DFT results

optB88-vdW gives a Lu atom occupying a Pd lattice site in Cu3Au-type Cu3Pd (1 in every 8 substituted) (remark: doubtful: it includes the strain energy of another functional's geometry) a ΔE_sub of 0.05 eV.
r2SCAN predicts that an In atom occupying a Pb lattice site (site 1 of 2) in SnPb7S8 [I4/mmm] (1 in every 14 substituted) has a ΔE_sub of 0.54 eV.
HSE06 predicts that a P atom occupying a S lattice site in In2Ag2STe3 [C2] (1 in every 4 substituted) (remark: doubtful: it includes the strain energy of another functional's geometry) has a ΔE_sub of 1.80 eV.
PBEsol gives a Ni atom occupying a Cu lattice site in Sn4InCu2Au [P-3m1] (1 in every 8 substituted) a ΔE_sub of -0.54 eV.
PBEsol predicts that a Ru atom occupying a Ti lattice site in pseudobrookite-type aluminum titanate (1 in every 6 substituted) has a ΔE_sub of 7.67 eV.
HSE06 predicts that a N atom occupying a S lattice site in Ba3SSe2 [P-3m1] (1 in every 4 substituted) (remark: doubtful: it includes the strain energy of another functional's geometry) has a ΔE_sub of 5.20 eV.
r2SCAN predicts that a Ge atom occupying an Al lattice site in Heusler AlCo2Ti (1 in every 8 substituted) has a ΔE_sub of 0.25 eV.
r2SCAN predicts that an O atom occupying a N lattice site in AlIn5NP5 [P1] (1 in every 4 substituted) has a ΔE_sub of -2.60 eV.
r²SCAN+SOC gives Ga substituting for In in Ni9InSb2 [P4/mmm] (1 in 4) (remark: doubtful: it includes the strain energy of another functional's geometry) a ΔE_sub of -0.70 eV.
PBEsol predicts that Pb substituting for Ag in AgAu2InSb2 [P-4m2] (1 in 4) has a ΔE_sub of -0.03 eV.
r2SCAN predicts that a Zr atom occupying a Ca lattice site in ZnPd3Ca2 [R-3m] (1 in every 8 substituted) has a ΔE_sub of 1.05 eV.
r2SCAN predicts that a C atom occupying a Se lattice site in rock-salt magnesium selenide (1 in every 27 substituted) has a ΔE_sub of 6.78 eV.